{"compound": "VSeSH", "space_group": "Pm, No. 6", "method": "HSE06+D3(BJ)", "remark": "doubtful: it includes the strain energy of another functional's geometry", "formation energy referenced to the R3m phases of VSe2H and VS2H [meV atom⁻¹]": 0.074}